| crystal | symmetry | system | method | remark | γ_surf [J m-2] |
|---|---|---|---|---|---|
| Ni2HfSi | Pmma | (001) slab, 18.1 Å film | r2SCAN meta-GGA | - | 2.66 |
| TiRhP | P-62m | (10-10) slab, 21.5 Å film | SevenNet-l3i5 (machine-learned potential) | - | 1.19 |
| K2Na2HgAs2 | R-3m | (11-20) slab, 10.6 Å film | BLYP | doubtful: it includes the strain energy of another functional's geometry | 0.26 |
| ZrTaN3 | Pnma | (100) slab, 5.7 Å film | GGA-PBEsol | - | 1.27 |
| Ag2GeS2Te | Imm2 | (010) surface, 11.9 Å film | SevenNet-l3i5 (machine-learned potential) | - | 0.19 |
| Ca3Ag2Ge4 | C2/m | (010) slab, 6.5 Å film | GGA-PBEsol | - | 0.94 |
| CuFe2S3 | Pnma | (010) slab, 14.4 Å film | DFT-LDA | doubtful: it includes the strain energy of another functional's geometry | 1.08 |
| AgBiSTe | P4/nmm | (100) slab, 7.0 Å film | r2SCAN+SOC | doubtful: it includes the strain energy of another functional's geometry | 0.29 |
| Rb2NaMnH6 | P-3m1 | (11-20) slab, 11.9 Å film | HSE06 hybrid DFT | - | 0.25 |
| Sr2SbBr | R-3m | (11-20) surface, 4.7 Å film | BEEF-vdW | - | 0.49 |
| HfCoSi3 | Cmmm | (100) surface, 3.8 Å film | r2SCAN+rVV10 | - | 2.07 |
| V2PtSi2 | P4/mbm | (100) slab, 9.3 Å film | HSE06 hybrid DFT | doubtful: it includes the strain energy of another functional's geometry | 2.37 |
| NbTe4 | P4/mcc | (100) slab, 13.0 Å film | MACE-MPA-0 (machine-learned potential) | - | 0.12 |
| Ti2V4W3 | P-3m1 | (10-10) slab, 11.3 Å film | GGA-PBEsol | - | 3.07 |
| NbNi | P4/mmm | (110) surface, 13.4 Å film | HSE06 hybrid DFT | doubtful: it includes the strain energy of another functional's geometry | 2.37 |
| AuAg3 | C2/m | (010) slab, 5.7 Å film | EAM (force field) | - | 1.11 |
| Y4Zn3Sn | R-3m | (10-10) surface, 4.4 Å film | HSE06 hybrid DFT | doubtful: it includes the strain energy of another functional's geometry | 1.15 |
| Co3Al | P-6m2 | (11-20) slab, 3.8 Å film | WC | doubtful: it includes the strain energy of another functional's geometry | 2.92 |
| RhGa4 | P-421c | (001) surface, 6.5 Å film | HSE12 | doubtful: it includes the strain energy of another functional's geometry | 1.17 |
| Ca4Zn3In | I4/mmm | (100) slab, 10.4 Å film | HSE06 hybrid DFT | doubtful: it includes the strain energy of another functional's geometry | 0.67 |
| ordered PbS0.75Se0.25 | P21/m | (001) slab, 11.9 Å film | DFT-LDA | doubtful: it includes the strain energy of another functional's geometry | 0.28 |
| CoNi4Cu3 | P3m1 | (11-20) slab, 4.9 Å film | HSE06 hybrid DFT | doubtful: it includes the strain energy of another functional's geometry | 1.67 |
| BaSnF6 | Fm-3m | (001) slab, 9.1 Å film | HSE06 hybrid DFT | - | 0.23 |
| MgZn5Se4Te2 | P31m | (10-10) surface, 12.4 Å film | HSE06 hybrid DFT | - | 0.25 |